DFT results

An O atom (neighbours Zn at 2.00 Å (which has 4 O), Zn at 2.00 Å (4 O), Zn at 2.06 Å (4 O), Zn at 2.15 Å (4 O), Zn at 2.31 Å (4 O)) in low-density amorphous InGaZnO4 (5.53 g/cm³) (sample 4, generated by quenching, no defect introduced, smeared by 1 eV, energy axis anchored to the peak position measured for ZnO) was studied in r2SCAN with a full core hole (remark: not checked against measurements; a learned potential made the glass), where its oxygen K-edge photoabsorption cross section at peak 1 of 3 equals 1.36 Mb, its O K-edge XANES peak height (absolute cross section, 2nd of 3 peaks) equals 1.00 Mb and its peak absorption cross section σ_peak at the oxygen K edge (3rd peak out of 3) equals 0.69 Mb.